Computed values

crystal & space group & system & theory & remark & result \\
\hline
ordered W$_{0.5}$Mo$_{0.5}$Se$_{2}$ & No. 160 & neutral antisite selenium on the molybdenum sublattice (SeMo), periodic cell with 24 atoms & r²SCAN+rVV10 & doubtful: the moment doesn't fit the electron count, so bands are partly filled on this k-mesh & net spin moment of the cell 0.625 μB; largest spin moment on one atom 0.360 μB \\
LaNiCu$_{2}$ & No. 194 & - & optPBE-vdW & - & bulk modulus 82 GPa \\